{"compound": "orthorhombic V4SiC2", "space_group": "Cmcm", "method": "r2SCAN meta-GGA", "coherence length without defects in r2SCAN [nm]": 687, "London penetration depth without defects in r2SCAN [nm]": 89, "product of λ and the phonons' mean square energy in r2SCAN [meV²]": 582, "logarithmic mean energy of the phonons that couple in r2SCAN [meV]": 30.1}
{"compound": "tetragonal BaCu2Zn9", "space_group": "I41/amd", "method": "r2SCAN meta-GGA", "coherence length without defects in r2SCAN [nm]": 5298, "London penetration depth without defects in r2SCAN [nm]": 60, "product of λ and the phonons' mean square energy in r2SCAN [meV²]": 77, "logarithmic mean energy of the phonons that couple in r2SCAN [meV]": 12.8}
{"compound": "monoclinic Ti4N3", "space_group": "P2/c", "method": "r2SCAN meta-GGA", "coherence length without defects in r2SCAN [nm]": 549, "London penetration depth without defects in r2SCAN [nm]": 76, "product of λ and the phonons' mean square energy in r2SCAN [meV²]": 822, "logarithmic mean energy of the phonons that couple [meV]": 37.7}
{"compound": "rhombohedral Dy2Ir3Al", "space_group": "R-3m", "method": "r2SCAN meta-GGA", "coherence length without defects in r2SCAN [nm]": 4566, "London penetration depth without defects in r2SCAN [nm]": 54, "product of λ and the phonons' mean square energy in r2SCAN [meV²]": 84, "logarithmic mean energy of the phonons that couple in r2SCAN [meV]": 11.8, "depairing current density without defects [MA/cm²]": 1}